{"compound": "HF-mediated Si–O bond scission in the SiO2 model cluster SiF3-OSiH3 in water", "system": "3 further explicit waters, etchant at 1 mol/L, associative path", "method": "ωB97M-V/SMD//B3LYP-D4", "remark": "this method missed its lab check", "electronic energy of the reactant complex relative to the isolated reactants [kJ mol⁻¹]": -26.2, "electronic energy of the first saddle point (Si–F bond making with 2 H transfers) relative to the separated-reactant asymptote [kJ mol⁻¹]": -21.3, "E_el(INT1, adduct) − E_el(separated reactants) [kJ mol⁻¹]": -61.4, "electronic energy of the second transition state relative to the separated reactants (Si-O forms and H transfer) [kJ/mol]": -42.2, "INT2 (adduct) electronic energy relative to infinitely separated reactants [kJ mol⁻¹]": -59.2, "ΔE(TS3, H transfer) relative to isolated reactants [kJ mol⁻¹]": -58.1}
{"compound": "rutile-type TiO2 with 1 In and 1 P substituted on the Ti sublattice per 8-formula-unit cell", "system": "lowest arrangement found, stress-free, space group Cm, the ideal rutile cell's axes a ≤ b, single domain at 0 K and fixed strain", "method": "PBEsol", "remark": "the same calculation in r2SCAN+rVV10 missed its lab check; the cell is polar, so this may be a frozen ferroelectric's response; undoped rutile TiO2 comes out much too soft", "smallest principal value of the zero-frequency dielectric tensor": 74.7, "median eigenvalue of the static permittivity tensor ε_s": 97.5, "static dielectric constant κ along the highest-permittivity principal axis": 147}
{"compound": "an adlayer of atomic Al on Ir(211)", "system": "1.09 nm² cell", "method": "r²SCAN+rVV10//rev-vdW-DF2", "remark": "not checked against measurements", "average formation energy per adsorbed species at 0.9 per square nanometre, referred to solid aluminum [eV]": -2.49, "average formation energy per adsorbed species at 3.7 per square nanometre, referred to solid aluminum [eV]": -2.40, "average formation energy per adsorbed species at 5.5 per square nanometre, referred to solid aluminum [eV]": -2.26, "average formation energy per adsorbed species at 7.3 per square nanometre, referred to solid aluminum [eV]": -2.08, "average formation energy per adsorbed species at 11.0 per square nanometre, referred to solid aluminum [eV]": -1.85, "average formation energy per adsorbed species at 14.6 per square nanometre, referred to solid aluminum [eV]": -1.38}
{"compound": "aqueous conversion of [CoCl4(OH)]²⁻ (trigonal bipyramidal, quintet) to [CoCl4(OH)(H2O)]²⁻ (octahedral, singlet)", "system": "balanced by liquid water", "method": "ωB97M-V/SMD//B3LYP-D4 with no outer waters", "remark": "not checked against measurements", "standard free energy change ΔG° at 25 °C [kJ mol⁻¹]": 34.2}
{"compound": "bare W(110)", "system": "HfI4 adsorbed on a full inhibitor layer of butanethiol (bound by BuSH → C4H9* + S* + ½ H2; 2.7 per nm²), less one molecule per cell,, 1.48 nm² cell", "method": "r²SCAN+rVV10", "remark": "not checked against measurements", "molecular adsorption energy, E(surface + molecule) − E(surface) − E(molecule) [eV]": -3.57}
{"compound": "polar orthorhombic (Pca21) ZrO2 with La on 12.5% of the cation sites and Nb on 12.5% of the cation sites", "system": "stress-free, one quasi-random Zr24La4Nb4O64 cell, uniform polarization reversal through the tetragonal structure", "method": "r²SCAN+rVV10", "remark": "not checked against measurements; the polar phase is strongly distorted", "switching barrier E_b [meV per formula unit]": 13.6, "end-point energy difference of the switching path (final minus initial) at fixed dopant arrangement [meV per formula unit]": -2.5, "ferroelectric polarization P_s along c, half of the total reversal 2P_s [μC cm⁻²]": 37.8}
{"compound": "aqueous [Ru(C2H4N4)(OH)(H2O)4]²⁺", "system": "octahedral, doublet, ligand bound by 1 ring N, protonated at ring N; ligand, in any protonation state: 3-amino-1,2,4-triazole", "method": "ωB97M-V/SMD//B3LYP-D4 with no outer waters", "Ru–N(ring) WBI": 0.54, "Wiberg index for the ruthenium–hydroxide bond": 0.78, "smallest WBI between Ru and a coordinated water molecule": 0.27, "max Wiberg BO for Ru–aqua bonds": 0.34}
{"compound": "SiOCH, modeled as methylated amorphous SiO2 with 2.8 Si-CH3 and 1.4 OH per nm²", "system": "(tert-butylimido)tris(dimethylamido)tantalum adsorbed, 1.45 nm² cell", "method": "ωB97M-V//r²SCAN+rVV10", "remark": "not checked against measurements; one patch of a glass that a learned potential made; the slab may have a lower form", "molecular adsorption energy, E(surface + molecule) − E(surface) − E(molecule) [eV]": -1.24}
{"compound": "Ta", "space_group": "Im-3m, cubic", "system": "Ru on a lattice site", "method": "PBEsol + defect scattering theory", "dilute-limit defect resistivity per at.% [μΩ cm per at.%]": 1.75}
{"compound": "a-In–Ga–Zn–O with cation ratio In:Ga:Zn = 4:1:1", "system": "Zn atom (bonded to 5 O at 1.92 to 2.28 Å), defect-free, quenched sample 4", "method": "LAK on r²SCAN geometries", "remark": "such values missed their lab check; a learned potential made the glass", "⁶⁷Zn quadrupole coupling constant (C_Q) [MHz]": -26.1}
{"compound": "perovskite cell of 8 SrTiO3 units with 5 of its titanium atoms replaced by zirconium", "system": "one quasi-random cell, stress-free, space group P1, pseudocubic axes a ≤ b ≤ c", "method": "PBEsol", "remark": "not checked against measurements; omits the quantum motion that keeps real SrTiO3 non-polar; includes local shifts around the defects", "polar displacement parallel to a averaged over titanium sites [angstrom]": 0.092, "b component of the average Ti polar displacement [angstrom]": 0.004, "mean polar off-centring of titanium along the c axis [angstrom]": 0.087}
{"compound": "3C-SiC", "space_group": "F-43m", "system": "vacancy of Si, 3C polytype, charge -1, spin 3/2, about Td symmetry, nucleus: Si with 4 C at 1.88 to 1.89 Å, 4.73 Å from the atom with the most spin, mean of 12 alike", "method": "DD-PBE0 on HSE06 geometries", "remark": "the isotropic part lacks core polarization", "Fermi-contact hyperfine coupling a for silicon-29 [MHz]": 0.57, "anisotropic ²⁹Si hyperfine constant b (A∥ = a + 2b) [MHz]": -0.06}
{"compound": "Cl⁻ production by DEA to gas-phase C2F3Cl with C2F3 as the neutral fragment", "system": "parent molecule: chlorotrifluoroethylene", "method": "B2GP-PLYP-D3(BJ)//ωB97X-D3(BJ)", "remark": "not checked against measurements", "thermochemical threshold at 0 K [eV]": 0.59}
{"compound": "one added water molecule (whole or as two hydroxyls) in amorphous In-Ga oxide (In:Ga = 1:1)", "system": "at a site beside a void where it rests at charge 0 as two hydroxyls, with O bonded to Ga at 1.86 Å, In at 2.14 Å, and O bonded to Ga at 2.01 Å, In at 2.41 Å, In at 2.60 Å, Fermi level at the conduction band minimum, against water vapour", "method": "DD-PBE0", "remark": "a learned potential made the glass; not checked against measurements, and a related check on crystals missed; without dispersion; one site in one model", "E_form, charge state 0 [eV]": -0.45}
{"compound": "gaseous HfCp2(OH)2", "system": "name: bis(cyclopentadienyl)dihydroxohafnium", "method": "ωB97M-V//ωB97X-D3(BJ)", "C 2p character of the vertically ionized orbital [%]": 83, "O 2p character of the vertically ionized orbital [%]": 8, "Hf 5d character of the vertically ionized orbital [%]": 6, "RMS radius of the orbital vacated by vertical ionization [angstrom]": 2.6}
{"compound": "reaction Rh(acac)(CO)2(g) + 3 N2H4(g) → Rh(s) + 4 CO(g) + 7/2 H2(g) + 3 N2(g) + 3 CH4(g)", "system": "acac: acetylacetonate", "method": "optB88-vdW//rev-vdW-DF2", "remark": "this method missed its lab check, putting depositions too far uphill", "reaction energy (electronic) [eV]": 0.17, "ΔG at 200 °C with each gas at 1 bar [eV]": -7.45, "ΔG at 300 °C with each gas at 1 bar [eV]": -8.74, "ΔG at 400 °C with each gas at 1 bar [eV]": -10.03}